Simulation summary

crystal & case & theory & remark & energy of the heaped or upright form less the flat-lying form [eV] \\
\hline
adsorbed Mo cluster of size n = 5 on Al(111) & unreacted with the surface & r²SCAN+rVV10 & this method missed its lab check; rests on an intact structure that is metastable against reacting with the surface & 0.11 \\
3-atom Bi cluster on H-passivated Si(111) with one H per surface Si atom & unreacted with the surface & r²SCAN+rVV10 & this method missed its lab check & 0.03 \\
Sb_2/ML-WSe$_2$ (ML = monolayer) & unreacted with the surface & r²SCAN+rVV10 & this method missed its lab check & 0.06 \\
supported Rh cluster of 4 atoms on α-SiO$_2$(101) (cristobalite) with 4.9 single SiOH/nm² & unreacted with the surface & rev-vdW-DF2 & the same calculation in r2SCAN+rVV10 missed its lab check; may include a change of the surface itself; rests on an intact structure that is metastable against reacting with the surface & -0.56 \\